Calculated properties

Task: estimate the PET-OMAD-S (machine-learned potential) result for a germanium dopant on an antimony site (next to 3 Al and 1 Ga) in trigonal AlGa2AsSb2 [No. 156] (site fraction 1/8).
Answer: energy of substitution 0.6 eV

Q: What does GGA-PBEsol give for a cadmium dopant on a sodium site in hexagonal BeNaAs [No. 194] (dopant: Cd, 12.5%)?
A: The lattice parameter a is 3.809 Å, the lattice constant c is 8.832 Å, the average distance from the dopant site to its 12 nearest neighbors is 3.096 Å and the relative change in volume per atom is -0.537 %.

Q: What does PET-OMat-S (machine-learned potential) give for the (100) facet of orthorhombic Ag2PAs2Br [No. 31] (5.6-Å-thick slab) (remark: doubtful: the cells may differ in a second way, such as a distortion that only some of them made, so their differences needn't come from the stated change)?
A: The E_surf is 0.1 J/m^2.

Q: What does r²SCAN give for a chlorine dopant on a selenium site (3-fold site) in hexagonal ScInSe3 [No. 194] (dopant: Cl, 16.7%)?
A: The computed widest DOS gap near the Fermi level EF is 0.971 eV and the computed electronic gap between occupied and empty levels is 0.000 eV.

Q: What does GGA-PBEsol give for a cadmium dopant on an indium site in tetragonal InSc3N4 [No. 123] (site fraction 1/4)?
A: The energy of substitution is 1.6 eV.

Task: estimate the rev-vdW-DF2 result for orthorhombic In2TeSe [No. 31].
Answer: V/N 33 Å3/atom

Task: estimate the PET-MAD-S 1.6 (machine-learned potential) result for a neutral ruthenium-site vacancy in rhombohedral Al4CuRu [No. 166] (24-atom supercell, referenced to the pure elements).
Answer: formation energy E_f 1.8 eV

Q: What does PET-OMat-S (machine-learned potential) give for the (001) facet of rock salt InTe (15.7-Å-thick slab)?
A: The E_surf is 0.1 J/m^2.

Q: What does revPBE give for ilmenite-type SnMnO3?
A: The maximum atom-resolved spin moment is 4.550 μ_B.

Task: estimate the LDA result for a freestanding sheet of rhombohedral BN (1-layer slab).
Answer: cleaving energy 0.3 J/m^2

Task: estimate the MACE-MPA-0+D3(BJ) (machine-learned potential) result for the (10-10) surface of NaLi2H3 [P-3m1] (5.3 Å film).
Answer: E_surf 0.9 J/m^2

Task: estimate the GGA-PBEsol result for the (100) surface of In5PAs4 [I-4] (4.8 Å film).
Answer: E_surf 0.9 J/m^2